Computed values

Within transition-state theory on rev-vdW-DF2//r2SCAN+rVV10 (no better than guessing on published processes), the initial uptake of tetrakis(dimethylamido)zirconium after the inhibitor butanethiol (100 Pa; a full layer wherever it stays) on clean Cu(111) vs. amorphous SiO2 with 4.1 OH/nm² (precursor at 10 Pa) (remark: this method missed its lab check on sticking probabilities; first steps on ideal surfaces, not a film's selectivity; one patch of a glass that a learned potential made; the limits are for a further step that takes 1 s or no time; the slab has a lower form; this approach missed its lab check on selectivity; uptake on Cu(111) is rough; uptake on SiO2 may be too high) is found to have a minimum log10 ratio of the uptake rate on Cu(111) to that on SiO2 at 150 °C of -41.7, a minimum log10 ratio of the uptake rate on Cu(111) to that on SiO2 at 250 °C of -35.4, an upper limit of the log10 uptake-rate ratio Cu(111)/SiO2 at 150 °C of -34.3 and an upper limit of the log10 uptake-rate ratio Cu(111)/SiO2 at 250 °C of -29.4.